We ran r2SCAN on Ta segregated at the Σ5 (310)[001] symmetric tilt grain boundary in fcc Cu (Cu-site substitution, d = 1.6 Å from the GB plane, GB area per solute 0.81 nm²) (remark: this method missed its lab check) and found that its segregation energy from a substitutional site in bulk Cu (negative if bound) is -0.35 eV. We ran r2SCAN on interfacial Al in the Cu(111)/N-TiN(111) coincidence interface (N-terminated TiN) (Cu-site substitutional solute 0.8 Å off the interface plane, 1 solute per 0.66 nm², 4:3 surface-cell ratio, 30° in-plane rotation, TiN under -2.4% and -2.4% strain) (remark: not checked against measurements; an idealized interface, with no sites tried inside the TiN) and found that its segregation energy from a substitutional site in bulk Cu (negative if bound) is -0.50 eV.